{"formula": "CaMn2As2", "sg": "P-3m1", "xc": "DFT-PBEsol", "electronic DOS in a window of about ±0.4 eV centered on the Fermi energy [states/eV per atom]": 0.497, "highest spin magnetic moment among all atomic sites [Bohr magnetons]": 3.300}
{"formula": "Bi2Mg2KRb", "sg": "P4mm, No. 99", "xc": "PET-OMAD-S (machine-learned potential)", "B_0 [GPa]": 19}